formula & space group & theory & result \\
\hline
TbV4Fe8 & I4/mmm & r2SCAN & states at the Fermi level 0.54 per eV per atom \\
Rb$_{4}$Ac$_{3}$NpTe$_{8}$ & R$\bar{3}$m, rhombohedral & r²SCAN+rVV10 & mean Bader charge (Rb) 0.79 e; mean Bader charge (Ac) 1.92 e; mean Bader charge (Np) 1.72 e; mean Bader charge (Te) -1.33 e \\
Na2Ag3Br8 & C2/m & r²SCAN+rVV10 & plasma frequency 1.94 eV; rms Fermi velocity 2.76 ×10⁵ m/s; resistivity times mean free path 38.9 ×10⁻¹⁶ Ω m²; lowest plasma frequency 0.17 eV; highest plasma frequency 2.38 eV; resistivity times mean free path along best axis 22.3 ×10⁻¹⁶ Ω m² \\
KLi$_{2}$AgI$_{4}$ & I$\bar{4}$2m, tetragonal & r²SCAN+rVV10 & distance to the next valence band 0.11 eV \\